Computed values

Within optB88-vdW, a neutral missing selenium atom (site 2 of 7) in ordered WS0.25Se1.75 (space group P3m1) (36-atom cell, from the pure elements) (remark: doubtful: it includes the strain energy of another functional's geometry) is found to have an E_form of 2.61 eV.
A neutral missing tungsten atom in ordered W0.5Mo0.5O3 (space group P4mm) (32-atom cell, from the pure elements) was studied in PBE (remark: doubtful), where its E_form equals 17.92 eV.
A neutral interstitial nitrogen atom in Cs2CuF6 (space group Fm-3m) (36-atom cell, from the pure elements) was studied in LDA (remark: doubtful: it includes the strain energy of another functional's geometry), where its E_form equals -0.10 eV.
Within PBE, a neutral missing antimony atom in CuPt-ordered GaAs0.5Sb0.5 (space group R3m) (52-atom cell, from the pure elements) is found to have an E_form of 2.22 eV.
Within PBE, a neutral missing tin atom (site 1 of 3) in Sn3Ge2SiN8 (space group Pm) (28-atom cell, from the pure elements) is found to have an E_form of 7.51 eV.
Neutral antisite aluminum on the boron sublattice in BAlAs2 (space group P-4m2) (32-atom cell, from the pure elements) was studied in r2SCAN (remark: doubtful: it includes the strain energy of another functional's geometry), where its E_form equals -1.93 eV.
A neutral O vacancy (site 3 of 4) in BaPbZr2O6 (space group Amm2) (30-atom cell, from the pure elements) was studied in LDA (remark: doubtful: it includes the strain energy of another functional's geometry), where its E_form equals 5.43 eV.
Within PBE, a neutral missing sulfur atom (site 6 of 6) in WMoS3Te (space group P3m1) (48-atom cell, from the pure elements) (remark: doubtful: it includes the strain energy of another functional's geometry) is found to have an E_form of 2.93 eV.